Q: What does optB88-vdW//rev-vdW-DF2 give for the reaction N2H4* → NH2NH* + H* on Ir(111) precovered with 3.9 NH per nm² (1.03 nm² cell) (remark: the same calculation in rev-vdW-DF2 missed its lab check on clean surfaces' barriers; the layer has a lower arrangement that the search missed; the search may have missed a lower arrangement of the layer)?
A: The activation energy from the adsorbed reactant is 0.78 eV, the transition-state energy relative to the separately adsorbed products is 0.62 eV and the E_TS(covered) − E_TS(clean), both relative to the gas phase is 0.49 eV.

Q: What does ωB97M-V//ωB97X-D3(BJ) give for gaseous SnH3(NiPr2) (name: (diisopropylamido)trihydridotin)?
A: The positive-ion energy change on relaxing from the neutral's geometry is -0.47 eV.

Task: estimate the LDA result for anatase-type TiO2 doped with 1 Ti-site Sc and 1 O-site Cl per 8 formula units (lowest arrangement found, stress-free, space group Cm, the ideal anatase cell's axes a ≤ b) (remark: not checked against measurements; functionals give different space groups; includes local shifts around the defects).
Answer: average polar displacement of Ti along a 0.068 Å, average polar shift of Ti in the b direction 0.000 Å and average c-axis polar displacement of titanium atoms 0.018 Å

Q: What does HSE06 give for a Ni interstitial in polar orthorhombic hafnium oxide (space group Pca2_1)?
A: The nearest-neighbor Ni-O distance (charge state +4) is 1.80 Å, the nearest-neighbor Ni-O distance (charge state +3) is 1.79 Å, the nearest-neighbor Ni-O distance (charge state +2) is 1.90 Å, the nearest-neighbor Ni-O distance (charge state +1) is 1.90 Å, the nearest-neighbor Ni-O distance (charge state 0) is 1.82 Å and the nearest-neighbor Ni-O distance (charge state -2) is 1.99 Å.

Task: estimate the r2SCAN + defect scattering theory result for a Cu dopant on a Ru site in tetragonal Ru2Al3 (space group I4/mmm) (remark: not checked against measurements).
Answer: orientationally averaged specific residual resistivity (dilute limit) 17.6 μΩ cm per at.%, Δρ_0,a/c in the dilute limit 10.3 μΩ cm per at.% and c-axis residual resistivity per atomic percent in the dilute limit 32.2 μΩ cm per at.%

Q: What does PBEsol on HSE06 geometries give for interstitial N in beta-Si3N4 (space group P63/m) (charge +2, spin 1/2, about Cs symmetry, nucleus: Si with 4 N at 1.68 to 1.94 Å, 2.48 Å from the atom with the most spin)?
A: The local spin population from Voronoi analysis is 0.033 electrons.

Q: What does RPBE//rev-vdW-DF2 give for NH adsorbed on Ni-terminated δ-Ni2Si(100) (axes b < a < c) (1.05 nm² cell) (remark: not checked against measurements; the surface itself rearranges; lies above a mixture of thinner and denser layers in rev-vdW-DF2)?
A: The mean formation energy per adsorbate at 9.6 per nm², against NH3(g) and H2(g) is 0.88 eV.

Q: What does r2SCAN give for B substituting for Si at the coincidence interface of C54 TiSi2(001) with Si-terminated 3C-SiC(111) (one solute atom per 0.59 nm², matched at 3:7 surface cells, rotated by 10.7°, SiC strained by 1.6% and 1%, with a the shortest axis and c the longest) (remark: not checked against measurements; an idealized interface, with no sites tried inside the SiC; includes a transfer of charge that parted faces wouldn't have)?
A: The ΔE_seg (substitutional site in bulk TiSi2 → SiC fracture surface, < 0 if bound) is -1.66 eV.